β-Si3N4(10-10) with 4.5 NH2 and 4.5 NH per nm², etch step (*N)SiF3 + HF(g) → *NH + SiF4(g) (HF breaking the last Si-N back bond; once the site has reacted with 2 HF; the site also has a dative bond to *NH2), 1.32 nm² cell / r²SCAN+rVV10 (remark: not checked against measurements) / E_ads = E(surface + reactant) − E(surface) − E(reactant): -0.84 eV / energy of reaction for infinitely separated reactants and products: -0.40 eV / energy change on forming the adsorbed products from the separated reactants: -1.47 eV / desorption energy of the gas-phase product: 1.07 eV
HCOOH* → HCOO* + H* on ethylbenzene-precovered Mo(321) (1.2 molecules/nm²), 1.67 nm² cell, PhEt: ethylbenzene / harmonic transition-state theory on r²SCAN+rVV10//rev-vdW-DF2 (remark: the same calculation in rev-vdW-DF2 missed its lab check on clean surfaces' barriers; any barrier to entering the layer is left out) / log10 of the reactive sticking coefficient at 300 °C, neglecting site blocking by the layer: 0.0
α-GaN, Ca_Ga–Si_Ga, charge 0, C1 symmetry, local vibrational mode: the 8th highest of 9, in a phonon gap / r²SCAN (remark: its lab check passed, but had no case like this) / change in harmonic wavenumber when the defect's silicon-28 atom is replaced by silicon-30: -5.7 cm⁻¹
the third transition state in the aqueous cleavage of the Ge-O bond of Ge(OH)3-OSiH3 (a cluster model of SiGe's oxide) by OH⁻, 6 further explicit waters, etchant at 1 mol/L, associative path; at this point: Ge-O breaks / B3LYP-D4/C-PCM / length of the Ge–O bond to the leaving group: 2.555 Å / magnitude of the imaginary frequency ν‡: 87 cm⁻¹
monoclinic ZrO2 (P21/c), Cl on O's site, on the O site with 3 Zr neighbours at a mean 2.09 Å, net spin 1 μB at charge +2 and 0 μB at charge +1 / HISS (remark: one charge is never the lowest (negative U)) / offset ΔQ of the potential energy curve minima for charge states +2 and +1: 3.31 amu^½ Å / max. atomic displacement, +2/+1: 0.33 Å
beta-Ga2O3 (C2/m), point defect Fe_Ga, octahedral Ga site, charge +1, 2 unpaired electrons, no free-carrier scattering, 1e20 defects/cm³, averaged over directions / HSE06 (partly with r²SCAN force constants) + T-matrix and Boltzmann transport (remark: the same calculation in r2SCAN missed its lab check on dopants that give free carriers; the defect's scattering is probably a little low; leaves out scattering by the defect's spin or reorientation; the change in the bonds probably reaches beyond the atoms calculated) / κ_lat at 300 K with the defect modeled as a pure force-constant perturbation: 15.5 W m-1 K-1
amorphous In-Ga-Zn oxide (In:Ga:Zn = 4:1:1), O atom (bonded to 1 In, 1 Ga and 1 Zn; 2.75 Å from the defect) at an O vacancy holding one H (charge -1; as H on metal; the missing O was bonded to 2 In, 1 Ga and 1 Zn; nearest metals Zn at 2.0 Å, In at 2.2 Å, In at 2.3 Å, Ga at 2.5 Å and Ga at 3.3 Å) / LAK on r²SCAN geometries (remark: such values missed their lab check; a learned potential made the glass; it may ionize in a larger cell; metals trap two of the electrons, and in HSE06 such forms are almost never as stable as charge +1) / NQCC C_Q for ¹⁷O: 5.46 MHz
TaN (P-6m2), point defect La_Ta / optB86b-vdW on r²SCAN geometries (remark: not checked against measurements; a structure wasn't relaxed in its final electronic state; may not be converged with the cell's size) / heat of solution of lanthanum (references: bulk La and bulk Ta): 4.55 eV
CH3CH2OH adsorbed on Ir(111) with a precoverage of 7.8 CO nm⁻², 1.03 nm² cell / r²SCAN+rVV10//rev-vdW-DF2 (remark: the same calculation in rev-vdW-DF2 missed its lab check on clean surfaces; the layer rearranges into a higher form than its reference, and a lower one may exist) / adsorption energy (negative values indicate binding): -0.81 eV / shift in adsorption energy vs. the clean surface (positive if weaker): 0.19 eV
bare hexagonal La2O3(0001), ordered monolayer of the carboxylic acid C7H6O2 (R-COOH → RCOO* + H*, R = phenyl, H* on a surface anion), 4.99 molecules per nm², 2 per cell / BEEF-vdW on rev-vdW-DF2 geometries (remark: this kind of calculation missed its lab check; such changes were mostly too negative; includes a rearrangement of the surface) / ΔWF upon coating (vacuum-level offset, band bending not included): -0.77 eV
Ge dangling bond (backed by two Ge and one Si) with added F near the interface of SiO2 on relaxed Si0.25Ge0.75(001), 0.5 Å into the Si0.25Ge0.75 from interface 2 / r²SCAN (remark: one site in one model; the site was built around H, so may be tight; a lower structure may be missing; not checked against measurements) / fluorine binding energy relative to the interstitial 8.6 Å inside Si0.25Ge0.75, with the Fermi level at the valence band maximum of Si0.25Ge0.75 (positive if bound): 2.02 eV / binding energy (positive if bound) relative to interstitial F 8.6 Å into the Si0.25Ge0.75, Fermi level at mid-gap of Si0.25Ge0.75: 1.55 eV / binding energy of F (positive for bound) referenced to the F interstitial 8.6 Å deep in Si0.25Ge0.75, EF at the conduction-band minimum of Si0.25Ge0.75: 1.07 eV
gaseous ZrCl(OMe), name: chloro(methoxo)zirconium / G0W0@ωB97X-D3(BJ)//ωB97X-D3(BJ) (remark: not checked against measurements; a ground state's spin is unsure) / ionization energy of occupied level 13, counted from the highest, degenerate levels grouped: 36.2 eV / ionization energy of occupied level 14, counted from the highest, degenerate levels grouped: 37.4 eV
unsupported (-111) nanosheet comprising 6 cationic layers of m-HfO2 (P21/c), bare, doped with 1 Nb for Hf and 1 N for O per 44 Å² cell, dopants in the middle layers / r²SCAN+rVV10 (remark: not checked against measurements) / mean change on doping in the bond vectors of cation layer 1, counted from the surface, mean of both faces: 0.01 Å / mean change on doping in the bond vectors of cation layer 2, counted from the surface, mean of both faces: 0.02 Å / mean change on doping in the bond vectors of cation layer 3, counted from the surface, mean of both faces: 0.06 Å
BN (F-43m), point defect B_N, net spin 1 μB at charge +1 and 2 μB at charge 0 / HISS (remark: the spin is unsure; a lower electronic state was found; such values missed their lab check) / PL band width W(0 K) for electron capture by the +1 state: 0.95 eV / emission FWHM at 0 K for hole capture in charge state 0: 0.55 eV
(Zn, Nb) co-doped SrZrO3 perovskite (1 Zn and 2 Nb on Zr sites per 8 f.u.), lowest arrangement found, stress-free, space group P-1, pseudocubic axes a ≤ b ≤ c / PBEsol on r²SCAN+rVV10 geometries (remark: not checked against measurements) / a-axis Born effective charge averaged over the Sr atoms: 2.53 e / average Born effective charge of Sr along the b axis: 2.50 e / average dynamical effective charge of strontium in the c direction: 2.54 e / a-axis Born effective charge averaged over the Zn atoms: 2.73 e / average Born effective charge of Zn along the b axis: 2.96 e / average dynamical effective charge of zinc in the c direction: 2.94 e
(0001) surface of α-quartz SiO2 bearing 9.7 geminal silanols per nm², with 4.2 HCl per nm² added, recoil ejection of H2O from the surface, kick along the outward normal to the group H2O as a whole, which has 1 O-Si bond to the surface and whose O lies 3.30 Å below the highest atom, 1.44 nm² cell at 0 K / r²SCAN (remark: on a coarse k-mesh that may miss the band edges) / computed Eg (slab, before recoil): 5.86 eV
ordered AlSb0.125As0.875 (F-43m), point defect H_Sb, an ordered alloy / DD-RSH-CAM / shortest H–Al bond length, q = +2: 1.90 Å / H displacement from the ideal lattice site, charge state +2: 0.91 Å / shortest H–Al bond length, q = 0: 1.67 Å / H displacement from the ideal lattice site, charge state 0: 1.31 Å / shortest H–Al bond length, q = -2: 1.62 Å / H displacement from the ideal lattice site, charge state -2: 1.33 Å
nitrogen on the oxygen site near the interface of a-Al2O3 on a-InGaZn4O7, 6.4 Å into the amorphous InGaZn4O7 from interface 1, at a site bonded to 1 Ga + 1 In + 2 Zn / r²SCAN (remark: one site in one model; shallow levels aren't counted; a nearby site is lower; a lower state of another sort isn't counted; includes a wider rearrangement of the stack; a more oxidized form may be more stable) / thermodynamically stable charge state with EF at the valence band maximum of amorphous InGaZn4O7: 5 e / equilibrium charge state at EF = EC in a-InGaZn4O7: -1 e
W (Pm-3n), Ge migration by the vacancy mechanism, on W's site, paired with a vacancy of W / PBEsol on r²SCAN geometries (remark: the same calculation in r2SCAN missed its lab check on differences between solutes) / diffusion activation energy at the equilibrium vacancy concentration: 6.09 eV / activation energy of diffusion at a fixed vacancy concentration: 2.34 eV
amorphous In-Ga-Zn oxide (In:Ga:Zn = 1:1:2), Zn atom (neighbours O at 1.88, 2.06 and 2.07 Å; H at 1.61 Å; nearest metal Zn at 2.76 Å; 1.61 Å from the defect) at an O vacancy holding two H (charge 0; as two H on metals; the missing O was bonded to 1 In, 1 Ga and 2 Zn; nearest metals In at 2.1 Å, Zn at 2.1 Å, Zn at 2.1 Å, Ga at 2.5 Å and Zn at 3.4 Å) / LAK ΔSCF on r²SCAN geometries (remark: not checked against measurements; a learned potential made the glass) / ΔBE(Zn 2p) relative to the Zn mean in the defect-free film: 0.17 eV
acetylacetone (enol) adsorbed on hydroxylated α-Al2O3(1-102), with 4.1 terminal OH and 4.1 bridging OH per nm², coverage 0.82 per nm², intact / r²SCAN+rVV10 (remark: not checked against measurements; at best metastable, as a reacted form is lower in r2SCAN+rVV10) / E_ads (negative for stable adsorption): -1.79 eV
thermal ALD of CuAl2 on Al/Cu-terminated θ-CuAl2(101) from Cu(hfac)2, then Al(CH3)3, doses: 10 Pa for 2 s then 100 Pa for 10 s, with 5 s purges, hfac: hexafluoroacetylacetonate / a mean-field microkinetic model on RPBE//rev-vdW-DF2 (worse than guessing on published processes) (remark: this model missed its lab check; the precursor already loosens a ligand as it lands; the model has no sink for the precursor's carbon, so any that stays limits growth; saturation is unsure, as dense layers rebuild the surface; no growth of CuAl2, with solid C favoured; that may be false, as this functional puts deposition too far uphill) / net areal density of Al atoms added per cycle at 200 °C: 0.00 atoms/nm² / net areal density of Cu atoms added per cycle at 200 °C: 0.00 atoms/nm²
freestanding (111)-oriented film of R3-phase HfO2 (5 cation layers thick), indexed on a 5.1 × 5.1 × 5.1 Å cell, with 2 × (O replaced by 2 F) on each face per 44 Å² cell, faces named by its polarization as cut / r²SCAN on r²SCAN+rVV10 geometries (remark: not checked against measurements; the film left that phase as it relaxed, and what it became depends on the search) / area-normalized excess energy ΔE/2A (average of both faces, relative to the crystal and free HF and H2O at 0 K): -0.647 J m-2 / energy above the monoclinic bulk (space group P21/c), with HF and H2O referenced to the free molecules at 0 K: 25.7 meV per cation / E_vac(P+ face) − E_vac(P− face): 0.00 eV
*AlClF → *AlF + *Cl on Ni2Al3(10-11) (Al-terminated) / optB88-vdW//rev-vdW-DF2 (remark: this method puts whole depositions too far uphill) / reaction energy with each species adsorbed separately: -0.38 eV